Calculated properties

| Formula | Space group | Case | Method | N(E) within ~0.2 eV of EF [states/eV per atom] | Spin polarisation in the vicinity of the Fermi level [%] | max. atomic spin moment ms [μB] |
|---|---|---|---|---|---|---|
| Zr5RuFe4 | P4/mmm | (101) surface, 12.4 Å film | PBEsol | 0.863 | -0.44 | 2.539 |